formula  symmetry  functional  density [g/cm³]  cohesive energy [eV/atom]  states at Fermi level [per eV per atom]
GaIr2KSi  I4mm  GGA-PBE  9.02  4.90  0.20